Computed values

crystal & space group & theory & result \\
\hline
IrNiTa$_2$ & I4/mmm & DFT (r2SCAN) & D(E$_F$) with spin-orbit interaction 0.64 per eV per atom; cohesion energy calculated with SO coupling 6.92 eV per atom \\
Y6Pt2Zn & Immm & DFT (r2SCAN) & D(E$_F$) with spin-orbit interaction 0.84 per eV per atom; cohesion energy calculated with SO coupling 4.74 eV per atom \\
Mo$_2$W & Cmcm & DFT (r2SCAN) & D(E$_F$) with spin-orbit interaction 0.52 per eV per atom \\
Cu$_3$Se$_4$W & P$\bar{4}$3m & DFT (r2SCAN) & D(E$_F$) with spin-orbit interaction 0.60 per eV per atom \\
GaSn$_5$Te$_6$ & C2/m & r2SCAN+rVV10 & D(E$_F$) with spin-orbit interaction 0.32 per eV per atom \\
Pt2As & P63/mmc & DFT (r2SCAN) & D(E$_F$) with spin-orbit interaction 0.33 per eV per atom \\
Sr5PtAu & P21/m & DFT (r2SCAN) & D(E$_F$) with spin-orbit interaction 0.72 per eV per atom \\
Au$_2$RhTa & I$\bar{4}$m2 & DFT (r2SCAN) & D(E$_F$) with spin-orbit interaction 0.52 per eV per atom \\
RuTa & Pmma & DFT (r2SCAN) & D(E$_F$) with spin-orbit interaction 0.46 per eV per atom; cohesion energy calculated with SO coupling 7.22 eV per atom \\
Co$_4$Fe$_3$Pt & P4/mmm & DFT (r2SCAN) & D(E$_F$) with spin-orbit interaction 0.54 per eV per atom; cohesion energy calculated with SO coupling 4.85 eV per atom \\
As$_2$Sn$_2$Ti$_5$ & Cmce & DFT (r2SCAN) & D(E$_F$) with spin-orbit interaction 0.41 per eV per atom \\
AuHfNSc$_2$ & P4/mmm & DFT (r2SCAN) & D(E$_F$) with spin-orbit interaction 0.35 per eV per atom \\
Li$_4$PaTe$_8$Y$_3$ & R$\bar{3}$m & r2SCAN+rVV10 & D(E$_F$) with spin-orbit interaction 0.41 per eV per atom \\
Y6C2Te3Se & C2/m & DFT (r2SCAN) & D(E$_F$) with spin-orbit interaction 0.40 per eV per atom \\
Pd2IrO6 & Pnnm & DFT (r2SCAN) & D(E$_F$) with spin-orbit interaction 0.21 per eV per atom \\
ScCoPtAl & F-43m & DFT (r2SCAN) & D(E$_F$) with spin-orbit interaction 0.26 per eV per atom; cohesion energy calculated with SO coupling 5.24 eV per atom \\